Simulation summary

According to RPBE//r²SCAN+rVV10, the reaction In* + F* + SiBr4(g) → InBr* + SiFBr3(g) at a top In atom (originally bonded to 6 F) on InF3(01-12) (1.17 nm² cell) (remark: not checked against measurements) has a reaction energy of the ligand's uptake of -0.83 eV. At the transition-state theory on optB88-vdW//r²SCAN+rVV10 level, WF6 adsorbed on a full inhibitor layer of bis(dimethylamino)dimethylsilane (bound by SiMe2(NMe2)2 → SiC4H12N* + C2H6N*; 1.1 per nm²), less one molecule per cell, on clean TiN(100) surface (1.78 nm² supercell, gas pressure 10 Pa) (remark: not checked against measurements; its electronic state is in doubt; with estimated vibrations) shows a log10 of the equilibrium fractional coverage by the intact molecule, ignoring reactions (400 °C) of 0.0. According to PBE0-D3(BJ), the gas-phase reaction AlMe2(OiPr) + HF → AlMeF(OiPr) + CH4 has a magnitude of the transition state's imaginary frequency of 392 cm-1, a F-H distance in the transition state (breaking bond) of 1.030 Å, a Al-C distance in the transition state (breaking bond) of 2.058 Å, a C-H distance in the transition state (forming bond) of 1.634 Å and a Al-F distance in the transition state (forming bond) of 1.985 Å. At the PBEsol ΔSCF on r²SCAN+rVV10 geometries level, an N atom (bonded to 2 C and As; one of 3 alike) of gaseous tris(dimethylamino)arsine (As(NMe2)3) (isolated molecule) (remark: its lab check passed, but lacked some of these elements) shows a core-level N 1s binding energy (from the vacuum level, calibrated to one measured line) of 403.78 eV and a core-level N 1s binding-energy shift (relative to N bonded to 3 H in gaseous NH3) of -1.74 eV. At the B3LYP-D4/C-PCM level, the second transition state in the aqueous cleavage of the Zr-O bond of Zr(OH)3-OSi(OH)3 (a cluster model of a silicate of Zr) by HF with H3O⁺ (3 further explicit waters, etchant at 1 mol/L, its parts already together, a path on which the metal first binds the new group; at this point: 2 H transfers) shows a Zr-O distance (bond to the leaving group) of 2.220 Å and a magnitude of the imaginary frequency of 709 cm-1. According to DFT-r2SCAN, substitutional F on the O site in amorphous In-Ga-O (In:Ga = 1:5) (O site originally coordinated by three Ga atoms at 1.85, 1.90 and 1.91 Å) (remark: a learned potential made the glass; not checked against measurements; one site in one model) has a transition level below conduction band (+1/-1) of -0.25 eV. At the DFT-r2SCAN level, an In atom (with a share of the trapped electrons; neighbours O at 2.10, 2.16, 2.18, 2.20 and 2.57 Å; nearest metal In at 3.04 Å; 1.93 Å from the defect) at an O vacancy (charge 0; the missing O was bonded to 3 In; nearest metals In at 1.8 Å, In at 1.9 Å, In at 2.3 Å, Ga at 3.2 Å and Zn at 3.6 Å) in amorphous InGaZnO4 of low density (4.75 g/cm³) (remark: such values missed their lab check, which had only other elements; a learned potential made the glass) shows a quadrupole coupling C_Q of ¹¹⁵In of -173 MHz and a field-gradient asymmetry η of 0.88. At the r²SCAN+rVV10 level, atomic F adsorbed on α-quartz SiO2(0001) with 9.7 F per nm² (coverage 0.70 per nm²) (remark: a bond of the surface opens) shows a deformation energy of the surface of 6.54 eV, an interaction energy of the deformed adsorbate and surface of -7.49 eV, a nonlocal dispersion term of the adsorption energy of -0.05 eV, a zero-point energy change on adsorption of 0.07 eV and a highest harmonic wavenumber of the adsorbate of 977 cm-1. At the HSE06//r²SCAN+rVV10 level, the reaction Cl(g) → Cl(surface) on otherwise bare (10-10) surface of β-Si3N4 with 4.5 Cl adatoms per nm² (surface unit cell of 1.32 nm²) (remark: not checked against measurements; a rebuilt layer, which a real surface needn't reach) shows a mean reaction energy (from zero up to this coverage) of -3.81 eV. At the scalar-relativistic r²SCAN level, an isolated pair of neutral I and Xe atoms (lowest electronic state found, spin-unrestricted) shows a net number of unpaired spins (2.8 Å apart) of 1, a net number of unpaired spins (3 Å apart) of 1, a net number of unpaired spins (3.25 Å apart) of 1 and a net number of unpaired spins (3.5 Å apart) of 1. According to DFT-r2SCAN, an O vacancy in wurtzite OZn (μ_tot(q = +1) = 1 μB, μ_tot(q = 0) = 0 μB) (remark: one charge is never the lowest (negative U); such values missed their lab check) has an effective phonon energy (charge +1, along the +1/0 configuration coordinate) of 12 meV, a relaxation energy (charge 0, from the geometry of charge +1) of 1.00 eV, a Huang Rhys factor (charge 0, from the geometry of charge +1) of 44 and an effective phonon energy (charge 0, along the +1/0 configuration coordinate) of 19 meV. According to RPBE ΔSCF on r²SCAN+rVV10 geometries, an F atom (in F6Mo; bonded to Mo, and to Ta of the surface; one of 4 alike) of reacted MoF6 (split into F5Mo (on N and Ta) and F (on Ta)) on uncovered, distorted (100) face of TaN in its cubic phase (adsorbed at a surface density of 0.65 × 10¹⁴ per cm²) (remark: not checked against measurements; the thin slab distorts; the surface is metastable, as it has a lower form; the slab is probably too thin, so it may be 0.4 eV off; other products may be lower) has a core-level F 1s binding-energy shift (relative to F bonded to Mo in gaseous MoF6, after adding the adsorbate-free surface's work function) of -5.01 eV. At the scalar-relativistic ωB97M-V level, an isolated pair of neutral V and Y atoms (lowest electronic state found, relative to the separate atoms) (remark: not checked against measurements) shows an interaction energy (0.6 Å apart) of 869.0 eV, an interaction energy (0.7 Å apart) of 518.2 eV, an interaction energy (0.8 Å apart) of 308.9 eV, an interaction energy (0.9 Å apart) of 186.4 eV, an interaction energy (1 Å apart) of 117.3 eV and an interaction energy (1.1 Å apart) of 73.17 eV. At the r²SCAN + Boltzmann transport level, Al-terminated D022 Al3V(001) with a flat, clean surface (primitive 2D unit cell of the surface) (remark: this method missed its lab check on pure metals) shows a diffuseness 1 - p of electron scattering (share of drift momentum lost, 0 if specular) of 0.008, an added resistivity times thickness per surface of a thick film of 1.75 μΩ cm nm, a diffuseness 1 - p of electron scattering (share of drift momentum lost, 0 if specular) (before relaxation) of 0.007 and an added resistivity times thickness per surface of a thick film (if it were fully diffuse) of 210.23 μΩ cm nm. At the harmonic transition-state theory on r²SCAN+rVV10//rev-vdW-DF2 level, scission of surface-bound IrH(PF3)3 into surface-bound IrH(PF3)2 and PF3 on Ir(111) (remark: the same calculation in rev-vdW-DF2 missed its lab check on barriers; the saddle is mainly another motion than the bond's breaking) shows a log10 of the forward rate constant in s⁻¹ (200 °C) of 11.9, a log10 of the forward rate constant in s⁻¹ (300 °C) of 11.9, a log10 of the forward rate constant in s⁻¹ (400 °C) of 12.0 and a log10 of the backward rate constant in s⁻¹ (300 °C, per site at unit coverages) of 6.1. According to r²SCAN on r²SCAN+rVV10 geometries, a slab model of the monoclinic HfO2 (-111) surface (P21/c, free-standing, 5 cation layers) (adsorbate density 3 HCl/44 Å² on each face) (remark: not checked against measurements) has a surface energy (mean of both faces, relative to the crystal and free HCl at 0 K) of -0.2 J/m2, an energy relative to the bulk monoclinic (P21/c) phase and free HCl at 0 K of -54.6 meV per cation and an energy change from the bare film (per HCl taken up, negative if favorable) of -1.326 eV.